When an In atom (bonded to 6 O at 2.05 to 2.46 Å) in a-In–Ga–Zn–O with cation ratio In:Ga:Zn = 2:2:1 (defect-free quenched configuration #2) is calculated with HSE06 on r²SCAN geometries (remark: such values missed their lab check, which had only other elements; a learned potential made the glass), the quadrupole coupling constant C_Q of ¹¹⁵In is 315 MHz.